DFT results

| Formula | Symmetry | Case | Functional | Remark | Result | expt. |
|---|---|---|---|---|---|---|
| Ru2Sr3Se7 | I4/mmm, #139 | - | EV93 | - | density of electronic states g(E) within roughly 0.4 eV on either side of the Fermi level 0.742 states/eV per atom | - |
| PtMn3 | P-4m2, #115 | ε = +1.6% along [100], all other strain components zero | r2SCAN | - | density of electronic states g(E) within roughly 0.4 eV on either side of the Fermi level 0.611 states/eV per atom; maximum local spin moment 3.540 μ_B | unstrained PtMn3 (phase not stated): ordered moment = 3 μB (for Mn, 77 K, atomically ordered) |
| CoLaGe | P4/nmm, #129 | ferromagnetic (100) planes stacked antiferromagnetically | r2SCAN | - | density of electronic states g(E) within roughly 0.4 eV on either side of the Fermi level 0.726 states/eV per atom; maximum local spin moment 1.457 μ_B | - |
| Al2Pt6Ni3Ir | P3m1, #156 | - | BEEF-vdW | - | density of electronic states g(E) within roughly 0.4 eV on either side of the Fermi level 1.230 states/eV per atom | - |
| PbMn4Sc4Si3 | I4mm, #107 | NM calculation | optB88-vdW | - | density of electronic states g(E) within roughly 0.4 eV on either side of the Fermi level 0.905 states/eV per atom | - |
| ordered V3As0.75P0.25 | Fm-3, #202 | - | SG4 | doubtful: the average over energy may be far from the value at the Fermi level itself, and can even change the other way | density of electronic states g(E) within roughly 0.4 eV on either side of the Fermi level 0.785 states/eV per atom | - |
| RhCaAs | P213, #198 | pressurized to 6 GPa | r2SCAN | - | density of electronic states g(E) within roughly 0.4 eV on either side of the Fermi level 0.301 states/eV per atom | - |
| Lu6O3N2 | C2/m, #12 | -0.75% (100) biaxial strain | r2SCAN | - | density of electronic states g(E) within roughly 0.4 eV on either side of the Fermi level 0.324 states/eV per atom; strain energy 1.603 meV per atom; average in-plane stress (σ_xx + σ_yy)/2 (tensile > 0) -2.412 GPa | - |